Simulation summary

| crystal | symmetry | case | method | remark | result |
|---|---|---|---|---|---|
| 4H-SiC | No. 186 | H interstitial defect paired with a C vacancy, C(h) site, total magnetization 0 μ_B (q = +3) and 1 μ_B (q = +2), metastable structure at q = +3 | DD-r2SCAN | one charge is never the lowest (negative U) | generalised configuration coordinate offset ΔQ between the +3 and +2 charge states 1.43 amu^½ Å; largest atomic displacement between the +3 and +2 charge states 0.74 Å |
| wurtzite AlN | P63mc | O on N's site, net spin 1 μB at charge 0 and 0 μB at charge -1 | HSE06 | one charge is never the lowest (negative U) | generalised configuration coordinate offset ΔQ between the 0 and -1 charge states 3.90 amu^½ Å; largest atomic displacement between the 0 and -1 charge states 0.76 Å |
| monoclinic HfO2 | No. 14 | oxygen divacancy, first O site 4-coordinate by Hf, mean 2.20 Å, second O site 3-coordinate by Hf, mean 2.08 Å, spin-only moments 1 μB (charge +1) and 0 μB (charge 0) | HISS | - | generalised configuration coordinate offset ΔQ between the +1 and 0 charge states 3.01 amu^½ Å; largest atomic displacement between the +1 and 0 charge states 0.15 Å |
| θ-Al2O3 | No. 12 | Al vacancy, Al site type: 4 × O at mean 1.77 Å, spin polarization 3 μB at q = 0 and 2 μB at q = -1 | HISS | the spin is unsure | generalised configuration coordinate offset ΔQ between the 0 and -1 charge states 1.79 amu^½ Å; largest atomic displacement between the 0 and -1 charge states 0.20 Å |
| diamond cubic Si | Fd-3m | As on Si's site next to Pt on Si's site, net spin 0 μB at charge +1 and 1 μB at charge 0 | HISS | - | generalised configuration coordinate offset ΔQ between the +1 and 0 charge states 1.64 amu^½ Å; largest atomic displacement between the +1 and 0 charge states 0.11 Å |
| HfZrO4 | No. 7 | H interstitial defect paired with substitutional Sc on the Hf site, spin state with total moment 0 μB for defect charge 0 and 1 μB for defect charge -1 | DD-r2SCAN | one charge is never the lowest (negative U) | generalised configuration coordinate offset ΔQ between the 0 and -1 charge states 1.90 amu^½ Å; largest atomic displacement between the 0 and -1 charge states 0.38 Å |